Calculated properties

Q: What does MACE-MPA-0 (machine-learned potential) give for the tetragonal Fe₄Mo(110) surface (space group I4/m, No. 87) (d_slab = 13.5 Å)?
A: The surface energy per unit area is 3.00 J m-2.

Task: estimate the DFT-PBEsol result for the tetragonal CrCs₄Te₄(110) surface (space group I4̄2m, No. 121) (d_slab = 5.3 Å).
Answer: ionisation energy 3.34 eV

Task: estimate the DFT (r2SCAN) result for tetragonal PdIrNb₂ (space group P4/mmm, No. 123).
Answer: mean density of states in a window of roughly ±0.2 eV centred on EF 0.754 states/eV per atom and mean carrier speed at the Fermi energy 5.329 10⁵ m/s

Task: estimate the hybrid DFT (HSE06) result for the hexagonal ZnRh₃La₂(101̄0) surface (space group P6₃/mmc, No. 194) (d_slab = 9.6 Å).
Answer: calculated energy band gap 0.00 eV